When the (Mn<sub>Ga</sub> + Sc<sub>Ga</sub>) complex in gallium nitride (GaN) (charge +2, spin 1, about Cs symmetry, nucleus: Ga with 4 N at 1.92 to 2.04 Å, 3.2 Å from the atom with the most spin, mean of 2 alike) is calculated with PBEsol on HSE06 geometries, the e²qQ/h for ⁶⁹Ga is 27.0 MHz and the spin density integrated over the atom's Voronoi cell is 0.009 electrons.